{"formula": "ZnIn₂Cl₈", "sg": "C2/m, #12", "xc": "hybrid DFT (HSE06)", "calculated lowest direct bandgap [eV]": 4.35, "bandgap calculated with spin–orbit coupling (SOC) [eV]": 4.27}
{"formula": "BaAuIn", "sg": "P-6m2, #187", "xc": "DFT (r2SCAN)", "Fermi-level density of states [per eV per atom]": 0.61}
{"formula": "Ba₂Mg₄AuGe₃", "sg": "P-4m2, #115", "xc": "DFT (r2SCAN)", "number of 5p electrons per barium atom in filled states": 6.0, "mean energy of the filled barium 5p states measured from the Fermi level [eV]": -13.73, "number of 5d electrons per gold atom in filled states": 9.8, "mean energy of the filled gold 5d states measured from the Fermi level [eV]": -4.93, "number of 4s electrons per germanium atom in filled states": 1.7, "mean energy of the filled germanium 4s states measured from the Fermi level [eV]": -8.05}
{"formula": "K₂CaH₄", "sg": "I4/mmm, #139", "xc": "hybrid DFT (HSE06)", "calculated lowest direct bandgap [eV]": 4.63, "bandgap calculated with spin–orbit coupling (SOC) [eV]": 4.56}
{"formula": "FeCu₂Al₇", "sg": "P4/mnc, #128", "xc": "DFT (r2SCAN)", "absorption cross section per particle volume (C_abs/V) for a small sphere immersed in water, 400 to 700 nm [μm²/μm³]": 8.2, "absorption cross section per particle volume (C_abs/V) for a small sphere immersed in water, 700 to 1350 nm [μm²/μm³]": 3.8}
{"formula": "Pd₆Zn₃In", "sg": "P2₁/m, #11", "xc": "DFT (r2SCAN)", "Fermi-level density of states [per eV per atom]": 0.28}
{"formula": "C₈H₉BrN₂O₄", "sg": "P-1, #2", "xc": "r²SCAN+rVV10", "shortest C–Br distance [Å]": 1.87}
{"formula": "Pt₅InGa", "sg": "P4/mmm, #123", "xc": "DFT (r2SCAN)", "number of 4s electrons per gallium atom in filled states": 1.2, "mean energy of the filled gallium 4s states measured from the Fermi level [eV]": -7.31, "number of 4p electrons per gallium atom in filled states": 2.3, "mean energy of the filled gallium 4p states measured from the Fermi level [eV]": -3.79}